Crystal & Symmetry & Case & Functional & E_vac − EF [eV] \\
\hline
TaW3N4 & P-6m2, No. 187 & (11-20) face, 4.3 Å thick film & DFT (PBEsol) & 4.23 \\